We ran r²SCAN on Co<sub>2</sub>Ni<sub>2</sub>RuSi<sub>10</sub> (I4/mmm, No. 139) and found that its E<sub>form</sub> is -0.39 eV atom⁻¹.
When Pt<sub>4</sub>RhV<sub>5</sub> (P4/mmm, No. 123) is calculated with r2SCAN+SOC (remark: doubtful: it includes the strain energy of another functional's geometry), the E<sub>form</sub> is -0.57 eV atom⁻¹.
We ran vdW-DF-C09 on Sr7Ca3 (C2/m) (remark: doubtful: it includes the strain energy of another functional's geometry) and found that its E<sub>form</sub> is 0.08 eV atom⁻¹.
When Cd<sub>2</sub>MgS<sub>3</sub> (P-3m1, No. 164) is calculated with PET-MAD-S 1.6+D3(BJ) (machine-learned potential), the E<sub>form</sub> is -1.13 eV atom⁻¹.
When Bi<sub>2</sub>In<sub>3</sub>SbTe<sub>9</sub> (Cm, No. 8) is calculated with PET-MAD-S 1.6 (machine-learned potential) (remark: doubtful: it includes the strain energy of another functional's geometry), the E<sub>form</sub> is -0.32 eV atom⁻¹.
We ran PBEsol on InAu2Sb (P-6m2) and found that its E<sub>form</sub> is -0.17 eV atom⁻¹.
When AgCl<sub>7</sub>Cs<sub>2</sub> (I4/mmm, No. 139) is calculated with HSE06, the E<sub>form</sub> is -0.99 eV atom⁻¹.
When AgHfNb (P4/nmm, No. 129) is calculated with MACE-MPA-0 (machine-learned potential), the E<sub>form</sub> is -0.09 eV atom⁻¹.
When Co3CuAl4 (P4/mmm) is calculated with LDA (remark: doubtful: it includes the strain energy of another functional's geometry), the E<sub>form</sub> is -0.58 eV atom⁻¹.
When Au<sub>2</sub>K<sub>2</sub>Te<sub>4</sub>Th (C2/m, No. 12) is calculated with PBEsol, the E<sub>form</sub> is -0.83 eV atom⁻¹.
When BaGe<sub>2</sub>Sn<sub>2</sub> (I4/mmm, No. 139) is calculated with PBEsol, the E<sub>form</sub> is -0.33 eV atom⁻¹.
Measurements on I5Nb (phase not stated) find a formation enthalpy of -268.6 kJ/mol (298 K). We ran SevenNet-0+D3(BJ) (machine-learned potential) on I<sub>5</sub>Nb (P2<sub>1</sub>/c, No. 14) and found that its E<sub>form</sub> is -0.79 eV atom⁻¹.